Calculated properties

single water molecule incorporated molecularly or as two hydroxyl groups in amorphous indium gallium zinc oxide (In:Ga:Zn = 1:1:4), EF = E_CBM, with H2O(g) as reference / HISS (remark: a learned potential made the glass; not checked against measurements, and a related check on crystals missed; without dispersion) / std. dev. of E_form over void-side sites for the whole molecule at q = 0: 0.50 eV